Calculated properties

Q: What does optB88-vdW//rev-vdW-DF2 give for the reaction Rh(CH3C(O)CHC(CH2)O)(CO)2* → Rh(CO)2* + CH3C(O)CHC(CH2)O* on Rh(211) (remark: this method puts whole depositions too far uphill)?
A: The reaction energy with each species adsorbed separately is -0.20 eV.

Q: What does r2SCAN+rVV10 give for the reaction OH* + HCOOH → O2CH* + H2O on methylated amorphous SiO₂ with 2.8 Si-CH₃/nm² and 1.4 OH/nm² (model of SiOCH) (supercell area of 1.45 nm²) (remark: not checked against measurements; one patch of a glass that a learned potential made; the slab may have a lower form)?
A: The ΔEr for forming the adsorbed products from the non-interacting reactants is -0.32 eV, the net reaction energy with reactants and products at infinite separation is 0.07 eV and the energy of desorption of the volatile product is 0.39 eV.

Q: What does optB88-vdW//r2SCAN+rVV10 give for the reaction O-H* + Hf(NMe2)4 → O-Hf(NMe2)3* + HNMe2 (Hf(NMe2)4 = tetrakis(dimethylamido)hafnium) at a full inhibitor layer of pyridine (bound by pyridine + H* → C5H6N*; 1.4 per nm²) on amorphous TiO2 with 4.1 OH per nm² (1.46 nm² cell) (remark: not checked against measurements; includes a rearrangement of the surface; one patch of a glass that a learned potential made; the reference layer relaxed to a lower form)?
A: The ΔEr for forming the adsorbed products from the non-interacting reactants is -2.45 eV and the net reaction energy with reactants and products at infinite separation is -1.61 eV.

Task: estimate the HSE06-D3(BJ)//r2SCAN+rVV10 result for the reaction O-H* + O-Si(SiCl3)Cl2* → (O)2Si(SiCl3)Cl* + HCl (later ligand exchange; following O-H* + Si2Cl6 → O-Si(SiCl3)Cl2* + HCl; the grafted Si is bonded to one O and two OH of the surface; SiCl3 = trichlorosilyl) on (0001)-oriented α-Al₂O₃ with a hydroxylated surface, 15.3 bridge-bonded OH per nm² (surface supercell of 1.37 nm²) (remark: not checked against measurements; other bonds change too).
Answer: reaction energy to the separated products 0.99 eV

Q: What does r2SCAN+rVV10//rev-vdW-DF2 give for the reaction SiCl3N(CH3)2* → SiCl2N(CH3)2* + Cl* on Si-terminated C49-TiSi2(021) (axes a < c < b) (remark: not checked against measurements)?
A: The reaction energy with each species adsorbed separately is -1.03 eV.

Task: estimate the r2SCAN+rVV10//rev-vdW-DF2 result for the reaction CN* → C* + N* on Al-terminated θ-CuAl2(001) (remark: not checked against measurements; the surface itself rearranges).
Answer: reaction energy with each species adsorbed separately -0.64 eV

Task: estimate the RPBE//rev-vdW-DF2 result for the formation of Mo* and F* from MoF* on the Mo(110) surface with C preadsorbed at an areal density of 8.9 nm⁻² (A = 1.12 nm²) (remark: this method puts whole depositions too far uphill; the surface itself rearranges; the layer rearranges into a higher form than its reference, and a lower one may exist; the layer rearranges into a lower form than its reference; the layer has a lower arrangement that the search missed; may include a further rebuilding of the surface).
Answer: reaction energy with each species adsorbed separately -0.40 eV

Q: What does r2SCAN+rVV10//rev-vdW-DF2 give for cyclo[CH₂CH₂CH₂CH₂CH]_ads → cyclo[CH₂CH₂CH₂CHCH]_ads + H_ads at the ruthenium (10-15) surface (remark: not checked against measurements)?
A: The reaction energy with each species adsorbed separately is -0.62 eV.

Q: What does rev-vdW-DF2//r2SCAN+rVV10 give for the reaction Ge2H6(g) + Cl* → GeH3* + GeH3Cl(g) (exchange with a surface group; the two bonds swap partners) at a surface Si atom on Cl-passivated Si(001)-(2×1) (surface supercell of 2.36 nm²) (remark: not checked against measurements; other bonds change too; the product isn't quite the equation's)?
A: The net reaction energy including product desorption, from separated reactants to separated products is 1.21 eV and the ΔE_rxn from the separated reactants to the adsorbed products, prior to desorption is 1.42 eV.

Q: What does r2SCAN+rVV10//rev-vdW-DF2 give for H₂(ads) → 2 H(ads) on mixed-terminated (N/Ti) TiN(100) (remark: not checked against measurements)?
A: The reaction energy with each species adsorbed separately is 0.36 eV.

Q: What does rev-vdW-DF2 give for the reaction MoF* → Mo* + F* on Si-terminated Mo5Si3(110) (remark: this method puts whole depositions too far uphill)?
A: The reaction energy with each species adsorbed separately is 0.84 eV.

Task: estimate the r2SCAN+rVV10//rev-vdW-DF2 result for the reaction CH3CO* → CH2CO* + H* on Si-terminated IrSi(011) (axes b < a < c) (remark: not checked against measurements).
Answer: reaction energy with each species adsorbed separately 0.12 eV

Q: What does optB88-vdW//rev-vdW-DF2 give for MoO₂Br₂* + Si* → MoO₂Br* + SiBr* on Si-terminated tetragonal MoSi₂(112) (remark: this method puts whole depositions too far uphill; the surface itself rearranges)?
A: The reaction energy with each species adsorbed separately is -0.41 eV.

Q: What does RPBE//rev-vdW-DF2 give for the reaction CoCp2* + O* → Co(cyclo[CCHCHCHCH])(Cp)* + OH* on Co(0001) (remark: this method puts whole depositions too far uphill)?
A: The reaction energy with each species adsorbed separately is -0.24 eV.

Q: What does RPBE//rev-vdW-DF2 give for the reaction Al(EtCp)(CH3)* → Al(EtCp)* + CH3* on Al/Co-terminated CoAl(110) (remark: this method puts whole depositions too far uphill)?
A: The reaction energy with each species adsorbed separately is -0.49 eV.

Q: What does optB88-vdW//rev-vdW-DF2 give for the reaction Ru(acac)2(CO)2* → Ru(acac)2(CO)* + CO* on Ru/Si-terminated CsCl-type RuSi(110) (acac: acetylacetonate) (remark: this method puts whole depositions too far uphill)?
A: The reaction energy with each species adsorbed separately is -1.35 eV.

Task: estimate the RPBE//rev-vdW-DF2 result for the reaction CHCCHO* → CHCCH* + O* on Cu(111) (remark: not checked against measurements).
Answer: reaction energy with each species adsorbed separately 0.95 eV

Q: What does ωB97M-V//r2SCAN+rVV10 give for the reaction N-H* + SiH3(NSi2H6) → N-SiH2(NSi2H6)* + H2 on amorphous Si3N4 with 4.3 NH2 and 4.3 NH per nm² (1.16 nm² cell) (remark: not checked against measurements; its edge-sharing tetrahedra may be unusually reactive; one patch of a glass that a learned potential made; the slab has a lower form)?
A: The ΔEr for forming the adsorbed products from the non-interacting reactants is -1.14 eV, the net reaction energy with reactants and products at infinite separation is -1.04 eV and the energy of desorption of the volatile product is 0.10 eV.

Q: What does optB88-vdW//rev-vdW-DF2 give for the reaction I2* → 2 I* on Si-terminated NiSi2(111) (remark: not checked against measurements)?
A: The reaction energy with each species adsorbed separately is -1.88 eV.

Q: What does r2SCAN+rVV10//rev-vdW-DF2 give for the loss of one N atom from adsorbed CH₂N to the Ir(111) surface, leaving CH₂* and N* (remark: not checked against measurements)?
A: The reaction energy with each species adsorbed separately is 0.11 eV.

Task: estimate the rev-vdW-DF2//r2SCAN+rVV10 result for the etch step *AuF2 + *F → AuF3(g) (the Au is an adatom, and takes F from the terrace) on Au(111) whose terrace holds 7.7 F atoms per nm² (cell area 1.16 nm²) (remark: not checked against measurements).
Answer: reaction energy to the separated products 1.77 eV, energy change of the surface reaction up to the adsorbed products, without desorption 0.29 eV, E_des(product) 1.49 eV, reaction energy with the product kept adsorbed in its lowest-energy geometry found 0.06 eV and E_des of the product from its lowest-energy adsorbed state found 1.71 eV

Q: What does RPBE//rev-vdW-DF2 give for the loss of one H atom from adsorbed OOH to the W(110) surface, leaving O₂* and H* (remark: not checked against measurements)?
A: The reaction energy with each species adsorbed separately is 0.15 eV.

Task: estimate the ωB97M-V//r2SCAN+rVV10 with a CCSD(T) cluster correction result for the reaction SiH2CH3* + H* → SiH2* + CH4(g) (elimination from an adsorbed fragment; the group's CH3 leaves with the other site's H) at the two atoms of one dimer (Ge-SiH2CH3 and Ge-H) on otherwise H-passivated Si(001)-2×1 surface (surface supercell of 2.36 nm²) (remark: not checked against measurements; the path's product lies well above the lowest).
Answer: reaction energy to the separated products 1.93 eV, pre-desorption reaction energy (to adsorbed products) 1.81 eV and energy required to desorb the gaseous product 0.13 eV

Task: estimate the r2SCAN+rVV10//rev-vdW-DF2 result for transfer of one H atom from adsorbed cyclo[C(CHCH₂)CHCHCHCH] to the surface, giving cyclo[C(CHCH)CHCHCHCH]*, on the aluminum-terminated (100) facet of RuAl (remark: not checked against measurements).
Answer: reaction energy with each species adsorbed separately 0.77 eV